Simulation summary

| Crystal | Space group | Theory | Remark | Bulk over shear modulus | Longitudinal sound speed [km/s] | Transverse sound speed [km/s] | Mean sound speed [km/s] | Debye temperature [K] | Minimum lattice thermal conductivity [W/(m K)] |
|---|---|---|---|---|---|---|---|---|---|
| C10H9BrCuNS | P-1 | r2SCAN+rVV10 | - | 2.58 | 2.94 | 1.49 | 1.67 | 223 | 0.66 |
| BiIn2NiO6 | R3 | r2SCAN+U | metallic, and in good metals electrons carry most of the heat | 2.64 | 5.50 | 2.76 | 3.09 | 395 | 1.1 |
| Au2La4PtRh | P2/m | r2SCAN | metallic, and in good metals electrons carry most of the heat | 2.71 | 3.26 | 1.62 | 1.82 | 178 | 0.39 |
| Ga6LaNi4 | P-6m2 | r2SCAN | metallic, and in good metals electrons carry most of the heat | 2.33 | 4.97 | 2.60 | 2.91 | 351 | 0.93 |
| NaCd2Zn2As3 | R-3m | r2SCAN | - | 1.79 | 3.80 | 2.15 | 2.39 | 251 | 0.56 |
| Y2CrTiO6 | P21/c | r2SCAN+U | - | 2.23 | 7.61 | 4.03 | 4.51 | 598 | 1.7 |
| TiVGeC | P-6m2 | r2SCAN | metallic, and in good metals electrons carry most of the heat | 1.62 | 7.25 | 4.22 | 4.68 | 601 | 1.6 |
| CrMn3V4 | P4/mmm | r2SCAN | metallic, and in good metals electrons carry most of the heat | 1.17 | 5.61 | 3.54 | 3.90 | 495 | 1.3 |